Calculated properties

Within HSE06+D3, Rb2LiAlAs2 (space group Pmma) is found to have a calculated electronic band gap of 0.55 eV.
Within DFT (r2SCAN), monoclinic CsTi$_2$W$_5$Si$_{14}$N$_{28}$ (space group Pm, monoclinic) is found to have a V/N of 13.2 A^3/atom.
A (051) slab of orthorhombic Ca$_5$YGe$_3$ (space group Imm2, orthorhombic) was studied in DFT (PBEsol), where its surface energy per unit area equals 0.69 J m⁻².
Within r²SCAN, with faces that a learned potential relaxed and DFT didn't, cubic LiZr$_3$Al$_2$N (space group Fd$\bar{3}$m, cubic) is found to have a formation energy of a 5 nm nanoparticle from MLIP-relaxed slabs (no DFT relaxation) of -0.590 eV per atom.
Bi3O2Se3 (space group I4/mmm) was studied in hybrid DFT (HSE06), where its calculated electronic band gap equals 0.89 eV.
Within r²SCAN+rVV10, Ru2ZrGe (space group Fm-3m) is found to have a net spin moment of 0.00 μ_B/atom.
Within r²SCAN+rVV10, tetragonal Cu$_2$MgSiS$_4$ (space group I$\bar{4}$2m, tetragonal) (face: (0 0 1)) (remark: with most of the surface rearranged) is found to have a mean surface energy of the equilibrium morphology of 0.77 J m⁻², an area fraction of the dominant facet family in the Wulff shape of 28 %, a particle flatness (Wulff model) of 1.31, an elongation ratio of the Wulff shape of 1, a sphericity of the equilibrium crystal shape of 0.95 and a formation energy of a 5 nm nanoparticle of -0.734 eV per atom.
The (001) surface of Ta3Nb4B4C4 (space group Immm) was studied in DFT (r2SCAN), where its non-dissociative H$_2$O adsorption energy with the r2SCAN functional equals -0.58 eV.
Within DFT (r2SCAN), rhombohedral Mg$_2$PtCu$_3$ (space group R$\bar{3}$m, rhombohedral) is found to have a net spin moment of 0.00 μ_B/atom.
cubic Gd$_4$PdGa$_{12}$ (space group Im$\bar{3}$m, cubic) was studied in DFT (r2SCAN), where its maximum on-site magnetic moment equals 7.11 μ_B, its spontaneous magnetization equals 0.00 T, its absolute value of the spin polarization at E$_F$ equals 0.00 % and its lowest energy among non-FM spin configurations, referenced to FM equals -22 meV per magnetic atom.
trigonal CaMgAl$_4$C$_4$ (space group P$\bar{3}$m1, trigonal) was studied in DFT (r2SCAN), where its V/N equals 12.2 A^3/atom.
Within DFT (r2SCAN), SnSiS4 (space group I-4) (elements: metals) is found to have a lowest antisite pair formation energy of 0.36 eV.